Calculated properties

Within r2SCAN on r2SCAN+rVV10 geometries, a free-standing (110) film of 8 cation layers cut from monoclinic (P21/c) Hf0.5Zr0.5O2 (Hf and Zr in alternate planes, with 3 NH3 taken up on each face per 38 Å² cell) (remark: not checked against measurements; some molecules are loosely bound and turn easily; sensitive to the arrangement of H) is found to have an absolute difference in E_vac between the top and bottom surfaces of 0.05 eV.